Simulation summary

Calculations on monoclinic NiWSiO₆ in P2 with r2SCAN+U yield an enthalpy of formation of -2.30 eV atom⁻¹.

Calculations on tetragonal K₃SrF₅ in P4/nmm with r2SCAN meta-GGA yield an enthalpy of formation of -3.31 eV atom⁻¹.

Calculations on tetragonal TbSn₃Bi₅ in P4/nmm with r2SCAN+rVV10 yield an enthalpy of formation of -0.17 eV atom⁻¹.

With DFT (PBEsol), we obtain for Nb4Mn6ZnGa in P-3m1 an enthalpy of formation of -0.15 eV atom⁻¹.

Calculations on monoclinic CaMnO(AsO₄) in C2/c with r2SCAN meta-GGA yield an enthalpy of formation of -2.22 eV atom⁻¹.

Calculations on tetragonal Cs₅LuNi₄O₁₀ in I-4 with r2SCAN meta-GGA yield an enthalpy of formation of -1.54 eV atom⁻¹.

With HSE06 hybrid DFT, we obtain for monoclinic K₆PbMgSc₄S₁₂ in P2/m an enthalpy of formation of -1.60 eV atom⁻¹.

With r2SCAN+U, we obtain for rhombohedral CsOs₃W₂O₁₄ in R-3m an enthalpy of formation of -1.61 eV atom⁻¹.

With HSE06 hybrid DFT, we obtain for tetragonal Y₅P₄ in I4/m an enthalpy of formation of -1.64 eV atom⁻¹.

With r2SCAN meta-GGA, we obtain for Ba3Ti2ReO6(BO3)2 in Ima2 an enthalpy of formation of -2.93 eV atom⁻¹.

With r2SCAN+rVV10, we obtain for orthorhombic ScNbF₇ in Imm2 an enthalpy of formation of -3.72 eV atom⁻¹.

Calculations on monoclinic Sc₂WO₅ in P2₁/c with r2SCAN meta-GGA yield an enthalpy of formation of -3.15 eV atom⁻¹.

Calculations on monoclinic Ba₂Y₂S₅ in C2/m with r2SCAN meta-GGA yield an enthalpy of formation of -2.38 eV atom⁻¹.

With r2SCAN meta-GGA, we obtain for orthorhombic LaAgMgSe₃ in Pnma an enthalpy of formation of -1.46 eV atom⁻¹.

With r2SCAN+rVV10, we obtain for triclinic CaSc₂SiSe₆ in P-1 an enthalpy of formation of -1.60 eV atom⁻¹.

Calculations on monoclinic CoScZrO₅ in P2₁ with r2SCAN+U yield an enthalpy of formation of -2.92 eV atom⁻¹.

Calculations on ScW2N5 in P21/c with r2SCAN meta-GGA yield an enthalpy of formation of -0.85 eV atom⁻¹.

With r2SCAN meta-GGA, we obtain for orthorhombic WMo₂Ni₃Si₃ in Pnma an enthalpy of formation of -0.44 eV atom⁻¹.

With r2SCAN+rVV10, we obtain for monoclinic arsenic monofluoride (AsF) in P2₁ an enthalpy of formation of -1.49 eV atom⁻¹.

Calculations on monoclinic TaNb₂Se₅ in C2/m with r2SCAN+rVV10 yield an enthalpy of formation of -0.90 eV atom⁻¹.

Calculations on Cr2CoGa in P-3m1 with r2SCAN meta-GGA yield an enthalpy of formation of -0.10 eV atom⁻¹.

Calculations on tetragonal Li₂VN₂ in P4₂/nmc with r2SCAN meta-GGA yield an enthalpy of formation of -0.87 eV atom⁻¹.

Calculations on hexagonal TaCo₃ in P6₃/mmc with r2SCAN meta-GGA yield an enthalpy of formation of -0.08 eV atom⁻¹.

Calculations on monoclinic Ti₄O₃N₂ in C2/m with r2SCAN meta-GGA yield an enthalpy of formation of -2.61 eV atom⁻¹.

With r2SCAN meta-GGA, we obtain for rhombohedral NdHfAl₂ in R-3m an enthalpy of formation of -0.43 eV atom⁻¹.

With r2SCAN meta-GGA, we obtain for tetragonal SrMnN₂ in I-42d an enthalpy of formation of -0.70 eV atom⁻¹.

Calculations on tetragonal V₃AlBi in I4/mmm with r2SCAN+rVV10 yield an enthalpy of formation of -0.14 eV atom⁻¹.

Calculations on triclinic SnPO₃Cl₃ in P-1 with r2SCAN meta-GGA yield an enthalpy of formation of -1.69 eV atom⁻¹.

With r2SCAN+rVV10, we obtain for orthorhombic Cu₂HfS₃ in Cmc2₁ (non-spin-polarized) an enthalpy of formation of -1.03 eV atom⁻¹.

With r2SCAN meta-GGA, we obtain for orthorhombic Ca₄Ga₅As in Immm an enthalpy of formation of -0.57 eV atom⁻¹.

Calculations on cubic Ti₂Co₃CuAl₂ in Pn-3m with r2SCAN meta-GGA yield an enthalpy of formation of -0.50 eV atom⁻¹.

With r2SCAN meta-GGA, we obtain for tetragonal BaSr₇Ti₄Tc₄O₂₄ in P4/mmm an enthalpy of formation of -2.94 eV atom⁻¹.